Computed values

With PET-OMat-S (machine-learned potential), we obtain for CN5Zr6 (P-3m1) a B0 of 233 GPa.